Simulation summary

Compound; Space group; Case; Method; Result
InSi2P; Pmm2, orthorhombic; -; r²SCAN+rVV10; "ρ 3.72 g/cm³; energy above the convex hull of competing phases 55 meV per atom; cohesive energy of the solid 4.08 eV atom⁻¹"
WAl2C2; P6_3/mmc, hexagonal; without spin polarization; hybrid DFT (HSE06); calculated bandgap energy 0.00 eV
MgTiSb2O8(100); Cmm2, orthorhombic; -; DFT (r2SCAN); IP 7.74 eV
La2SbTe3; P-4m2; -; r²SCAN+rVV10; calculated bandgap energy 0.00 eV